Simulation summary

We ran r2SCAN on a (100) film of RhCo (about 8 Å thick ({0001} on the underlying hexagonal axes), with Ru for the outermost Co) (remark: doubtful) and found that its work function Φ is 5.25 eV. When a monoclinic IrTiO4(010) slab (P21/c, monoclinic) (9.7 Å film) is calculated with PBEsol, the work function Φ is 6.20 eV. When an orthorhombic ordered ZnS0.5Se0.5(010) slab (Pmc21, orthorhombic) (6.8 Å film) is calculated with PBEsol, the ionization potential is 5.76 eV. We ran PET-OMat-S+D3(BJ) (machine-learned potential) on a neutral native Al interstitial in rhombohedral ordered AlTe0.5Se0.5 (R3m, rhombohedral) (52-atom cell, from the pure elements) and found that its E_f is 1.36 eV.